First-principles data

| compound | symmetry | case | functional | remark | heat of formation [eV per atom] |
|---|---|---|---|---|---|
| Bi2BrICl4 | - | two-dimensional crystal | PBE+D3(BJ) | doubtful: it includes the strain energy of another functional's geometry | -0.97 |
| SnHfCaBaO6 | I-4 | - | PBE | - | -2.73 |
| MoSn3O8 | Cmmm | - | r²SCAN | doubtful: it includes the strain energy of another functional's geometry | -1.88 |
| Be3MgO4 | P3m1 | - | SevenNet-l3i5 (machine-learned potential) | - | -2.57 |
| AlGa4As3Sb2 | Cm | - | LDA | - | -0.26 |
| BAl3P4 | Cc | - | PET-OMat-S (machine-learned potential) | - | -0.43 |
| AlSc2As3 | Immm | - | PET-OMat-S (machine-learned potential) | - | -0.90 |
| Al6Y3InSc2N12 | P31m | - | PET-OMAD-S+D3(BJ) (machine-learned potential) | - | -1.33 |
| LaSiGeTaO8 | I-4m2 | - | PBE | doubtful: it includes the strain energy of another functional's geometry | -2.47 |
| ZrHfP2ICl | - | two-dimensional crystal | PBE | doubtful: it includes the strain energy of another functional's geometry | -1.01 |
| TiMoWReS8 | Pmm2 | - | r2SCAN+D3(BJ) | - | -0.97 |
| Ru3Ni | Pm-3m | - | PBE | doubtful: it includes the strain energy of another functional's geometry | 0.21 |
| Sc2YCs6As3Se3 | P-62m | - | PET-OMAD-S (machine-learned potential) | - | -0.65 |
| Cd2RbCsBr6 | Fm-3m | - | r²SCAN | - | -1.56 |
| GaAl3PSb3 | Pm | - | PET-OMAD-S (machine-learned potential) | - | -0.18 |
| Ge7C | P-43m | - | MACE-MPA-0 (machine-learned potential) | - | 0.26 |